DFT results

* cubic Cu3Pt in Pm-3m: HSE12s theoretical band gap 0.00 eV; vs observed: band gap = 0 eV (ordered L1_2, metallic, no gap)
* tetragonal AgCuAlGaTe4 in I-4: r2SCAN meta-GGA theoretical band gap 0.45 eV
* tetragonal ordered Zn0.4Hg0.6Te in I-4m2: HSE06 hybrid DFT theoretical band gap 0.68 eV
* monoclinic scandium monogermanide in P21/m: vdW-DF2 theoretical band gap 0.00 eV
* orthorhombic ordered RaCu2As0.5P1.5 in Amm2: HISS theoretical band gap 0.00 eV
* cubic Ca2FeWO6 in Fm-3m: HSE06 hybrid DFT (remark: doubtful: the run may have ended in a false, metastable or unconverged electronic or spin state) theoretical band gap 2.76 eV
* trigonal ZrSiC2 in P3m1, (0001) in-plane biaxial strain of +2.4%: QSGW theoretical band gap 1.57 eV
* Rb2SrMgBi2 in P-4m2, on the lattice of Cs2SrMgBi2: r2SCAN meta-GGA theoretical band gap 0.72 eV
* orthorhombic ordered GeZr0.5Ti0.5O4 in Cmm2, at the lattice parameters of Hf2ZrTiO8: DD-RSH-CAM theoretical band gap 4.46 eV
* H2SeCl in P1, at 8 GPa: rVV10 theoretical band gap 2.02 eV
* tetragonal LaLuCu2O2Se2 in P4mm, at the lattice parameters of LaLuCu2O2Te2: mTASK theoretical band gap 1.86 eV
* Hf3Zr3C in P1: r2SCAN meta-GGA theoretical band gap 0.00 eV